Q: What does optPBE-vdW give for In8HgCdSb8Se2 (Cm)?
A: The excess enthalpy over a mechanical mixture of R3m CdIn4Sb4Se and R3m HgIn4Sb4Se is -1.090 meV atom⁻¹.

Q: What does HSE06+D3 give for GaAl5In2Te4S4 (Cm)?
A: The computed energy gap is 0.65 eV.

Q: What does r2SCAN+rVV10 give for a substitutional O impurity at the S site (OS) (2-fold site) in ZrTl4S4 (C2/m) (1/12 substitution)?
A: The substitution energy E_sub is -1.76 eV.

Task: estimate the DFT-PBEsol result for a neutral S vacancy (next to 1 Ta) in a sheet of TaSnPtS6 (27-atom cell) (remark: doubtful).
Answer: work function Φ 5.11 eV

Q: What does DFT (r2SCAN) give for a substitutional Sn impurity at the Al site (SnAl) (site 1 of 3) in Al4Pt3IrY2 (P-4m2) (1/16 substitution)?
A: The density of states within about 0.4 eV of the Fermi energy is 0.493 states/eV per atom.

Q: What does DFT-PBEsol give for Sn2Pd4ScY (R-3m)?
A: The E_f is -0.90 eV atom⁻¹.

Task: estimate the DFT-PBEsol result for the (110) surface of MgCd4O5 (I4/mmm) (9.3 Å film) (remark: doubtful: the gap is so narrow that the bands may be crossed or inverted).
Answer: computed energy gap 0.07 eV

Q: What does N12 give for Lu4Na4Se5S3 (Cm) (remark: doubtful: it includes the strain energy of another functional's geometry)?
A: The excess enthalpy over a mechanical mixture of R-3m NaLuSe2 and R-3m NaLuS2 is 10.48 meV atom⁻¹.

Q: What does rigid-ion Morse (force field) give for ZrGe3O8 (P2)?
A: The bulk modulus B is 267 GPa.

Task: estimate the PET-OMat-S (machine-learned potential) result for a (0001)-oriented surface of Mo3Ta2 (R-3m) (13.9 Å thick).
Answer: E_surf 3.19 J/m²

Q: What does DFT-PBEsol give for Pd5Ag3 (Fmmm)?
A: The density of states within about 0.4 eV of the Fermi energy is 0.919 states/eV per atom.

Experimentally, bulk Co2Si (Pnma) has a band gap of 0 eV (metallic, no gap).
Task: estimate the DFT (LDA) result for a (110)-oriented surface of dicobalt silicide (Pnma) (8.8 Å thick).
Answer: computed energy gap 0.00 eV

Task: estimate the DFT (r2SCAN) result for a neutral Zn-on-Cu antisite (13-fold site) in Cu7Zn2 (P-62m) (27-atom cell, Zn-rich).
Answer: formation enthalpy -0.13 eV

Task: estimate the MACE-MPA-0 (machine-learned potential) result for a substitutional Cu impurity at the Pd site (CuPd) (next to 4 Ag and 8 Pd) in AgPd4 (C2/m) (1/28 substitution).
Answer: substitution energy E_sub -0.13 eV

Q: What does PET-OMat-S (machine-learned potential) give for a substitutional Fe impurity at the vanadium site (Fe_V) in vanadium monoselenide (Cmcm) (1/16 substitution) (remark: doubtful)?
A: The substitution energy E_sub is 0.91 eV.

Task: estimate the sX-LDA result for a (11-20)-oriented surface of CsHSe (R3m) (16.8 Å thick).
Answer: computed direct gap Eg,dir 3.188 eV

Q: What does DFT (r2SCAN) give for NiMo2W3 (Amm2)?
A: The a-axis lattice constant is 4.360 Å, the lattice constant b is 3.229 Å, the unit-cell parameter c is 12.80 Å, the ρ_calc is 14.78 g cm⁻³, the mean distance to the closest neighbouring atom is 2.634 Å and the minimum distance between any two atoms is 2.619 Å.

Task: estimate the optB88-vdW result for a (100)-oriented surface of Ag3Au3Mg2 (Immm) (9.6 Å thick) (remark: doubtful).
Answer: work function Φ 4.56 eV

Task: estimate the DFT-PBEsol result for a (110) film of TiTa2Ru4Al (about 9 Å thick).
Answer: a-axis lattice constant 4.365 Å, lattice constant b 12.24 Å, mean distance to the closest neighbouring atom 2.586 Å and out-of-plane distance between the outermost atoms 6.854 Å

Task: estimate the r2SCAN+D3(BJ) result for a (010)-oriented surface of HfBa2OS3 (Immm) (5.0 Å thick).
Answer: IP 4.82 eV

Task: estimate the rev-vdW-DF2 result for the (101) surface of Ba4AgIn (P4/mmm) (15.9 Å film) (remark: doubtful: it includes the strain energy of another functional's geometry).
Answer: E_surf 0.54 J/m²

Experimentally, AgGaS2 (I-42d) has a = 5.755, c = 10.28 Å (chalcopyrite, 298 K).
Task: estimate the DFT (r2SCAN) result for chalcopyrite AgGaS2 (I-42d).
Answer: a-axis lattice constant 5.757 Å

Task: estimate the r2SCAN+D3(BJ) result for a freestanding sheet of TlLaI (P-3m1) (layer count 2).
Answer: CBM depth below vacuum 3.53 eV

Q: What does DFT-PBEsol give for a (001)-oriented surface of KGeTe3 (P-1) (19.6 Å thick)?
A: The E_surf is 0.25 J/m².

Q: What does DFT (r2SCAN) give for a neutral Ag interstitial in SrAgCuGe2 (I-4m2) (25-atom cell)?
A: The density of states within about 0.4 eV of the Fermi energy is 0.295 states/eV per atom.

Q: What does PBEsol+DMFT give for a (110)-oriented surface of Heusler InNi2Zr (Fm-3m) (4.4 Å thick)?
A: The largest screened d-shell local moment in the paramagnetic phase is 0.059 Bohr magnetons, the largest equal-time local magnetic moment of any d shell is 1.012 Bohr magnetons and the quasiparticle mass renormalisation is 1.115.

Task: estimate the WC result for a (11-20)-oriented surface of B3P2As (P3m1) (6.5 Å thick).
Answer: IP 5.46 eV

Q: What does DFT (r2SCAN) give for a neutral Mo-on-Ta antisite in TiTaMo2 (P4/mmm) (32-atom cell)?
A: The mean outward relaxation of the nearest neighbours around the defect is -0.041 Å and the maximum host-atom displacement is 0.041 Å.

Q: What does PET-MAD-S 1.6 (machine-learned potential) give for a substitutional S impurity at the C site (SC) in B1 tantalum carbide (1/27 substitution)?
A: The substitution energy E_sub is 0.82 eV.

Q: What does rVV10 give for a substitutional Re impurity at the Nb site (ReNb) in cubic NbBaO3 (1/8 substitution) (remark: doubtful)?
A: The density of states within about 0.4 eV of the Fermi energy is 0.260 states/eV per atom.

Q: What does DFT (r2SCAN) give for Mn substituting for Ni (9-fold site) in a sheet of TaNi2Te3 (1 in 12)?
A: The density of states within about 0.4 eV of the Fermi energy is 0.468 states/eV per atom, the spin polarisation in the vicinity of the Fermi level is -7.63 %, the M_tot per cell is 4.175 Bohr magnetons and the maximum site-projected spin moment is 3.595 Bohr magnetons.

Task: estimate the DFT (r2SCAN) result for Mo3CrV10Ti2 (Pmmm).
Answer: mean atomic volume 13.9 Å³ per atom